{"compound": "complex of one oxygen vacancy and added NH near the boundary between an amorphous SiO2 film and the underlying amorphous InGaZnO4 (atomistic model 2)", "system": "1.7 Å from interface 1 on the amorphous SiO2 side", "method": "hybrid DFT (HSE06)", "remark": "one site in one model; the passivant doesn't stay bonded at the defect; includes a wider rearrangement of the stack; this method missed its lab check", "transition level above valence band of amorphous InGaZnO4 (+3/+2) [eV]": 0.63}